* θ-Al2O3, Si_{Al}–Si_{Al}, charge -1, spin 1/2, on the Al site with 4 O at a mean 1.77 Å and the Al site with 6 O at a mean 1.93 Å, about Cs symmetry, nucleus: Al with 4 O at 1.77 to 1.82 Å, 2.72 Å from the atom with the most spin, mean of 2 alike: HSE (remark: this charge is never the stable one) quadrupole coupling constant CQ(²⁷Al) -3.03 MHz, electric field gradient asymmetry parameter 0.56, net spin within the atom's Voronoi cell 0.151 electrons, s-orbital spin population in the atom's PAW sphere 0.009 electrons, p-projected spin magnetization within the atom's PAW sphere 0.022 electrons, Nd↑ − Nd↓ in the atom's PAW sphere 0.015 electrons
* AlN, B_{Al}–Y_{Al}, charge +1, spin 1/2, about Cs symmetry, nucleus: Al with 4 N at 1.87 to 1.89 Å, 4.61 Å from the atom with the most spin, mean of 2 alike: DD-PBE0 on HSE06 geometries quadrupole coupling constant CQ(²⁷Al) -1.48 MHz, net spin within the atom's Voronoi cell 0.004 electrons